Simulation summary

Task: estimate the r2SCAN meta-GGA result for a neutral Cu vacancy in KNa2Cu2AgP2 [P-3m1].
Answer: ΔM$_{tot}$ per vacancy 0.97 μ_B

Q: What does HSE06 hybrid DFT give for trigonal Mg3 S1 Se2 Te3 Zn3 [P3m1, no. 156]?
A: The net magnetization is 0.00 μB/atom.

Q: What does band alignment in G0W0 (on r2SCAN's bands) give for triclinic F1 O3 Sb1 Zn1 (010) [P$\bar{1}$, no. 2]?
A: The E$_{vac}$ − E$_{VBM}$ at the G0W0 level is 9.45 eV and the electron affinity χ of the lowest-energy surface from G_0W_0 is 5.56 eV.

Q: What does r2SCAN meta-GGA give for trigonal Hf1 Ir1 Ru2 Ti2 [P$\bar{3}$m1, no. 164]?
A: The modulus of elasticity in shear is 89 GPa and the tensile modulus is 236 GPa.

Q: What does r2SCAN+rVV10 give for CoRuSbTe3 [P21]?
A: The V/N is 21.2 A^3/atom.

Q: What does HSE06, as a correction to r2SCAN+rVV10 give for trigonal Ag1 Li1 Lu2 O4 (0001) [P$\bar{3}$m1, no. 164] (against: InP)?
A: The HSE06 ionization potential is 4.80 eV and the HSE06 electron affinity is 0.70 eV.

Q: What does the study of a defect in HSE06 (on r2SCAN's structures) give for a Ba dopant on a K site in monoclinic K2 O4 W1 [C2/m, no. 12]?
A: The HSE06 donor transition level of the dopant below the conduction-band minimum is 0.77 eV, the defect acceptor ionization energy E$_{A}$ − E$_{V}$ calculated with HSE06 is 5.97 eV and the HSE06 energy separation between the deepest defect level and the nearest band edge is 0.77 eV.

Task: estimate the HSE06 hybrid DFT result for orthorhombic As2 Mg3 O8 [Cmce, no. 64].
Answer: V/N 10.8 A^3/atom

Q: What does r2SCAN+rVV10 give for rhombohedral As31 In31 Mn1 Se1 [R3m, no. 160]?
A: The crystal density is 5.56 g cm⁻³, the energy relative to competing phases is 13 meV/atom, the cohesive energy per atom is 3.23 eV/atom and the density of states at the Fermi level is 0.00 per eV per atom.

Task: estimate the r2SCAN meta-GGA result for trigonal Co3 Mn2 Pd7 [P$\bar{3}$m1, no. 164].
Answer: formation energy per atom -0.14 eV/atom

Task: estimate the r2SCAN+rVV10 result for KCa4Hg2GaC16 [P-3m1].
Answer: modulus of elasticity in shear 59 GPa and tensile modulus 144 GPa

Task: estimate the r2SCAN meta-GGA result for orthorhombic Al3 As3 Si2 [Pmn2$_{1}$, no. 31].
Answer: crystal density 3.38 g cm⁻³, energy relative to competing phases 49 meV/atom and cohesive energy per atom 4.01 eV/atom

Q: What does r2SCAN meta-GGA give for tetragonal Pb2 Ta6 W5 [I4/mmm, no. 139]?
A: The V/N is 19.1 A^3/atom.

Q: What does r2SCAN meta-GGA give for cubic Ag1 As1 O3 [Fd$\bar{3}$m, no. 227]?
A: The modulus of elasticity in shear is 87 GPa and the tensile modulus is 224 GPa.

Q: What does the study of doping limits (r2SCAN+rVV10, against HSE06's band edges) give for orthorhombic La2 Se3 [Pnma, no. 62]?
A: The E$_{pin}$(p-type) − E$_{VBM}$ is -0.12 eV and the n-type doping limit (E$_{CBM}$ − E$_{F}$) is -1.54 eV.

Task: estimate the r2SCAN meta-GGA result for rhombohedral Be17 Hf2 [R$\bar{3}$m, no. 166].
Answer: incompressibility 134 GPa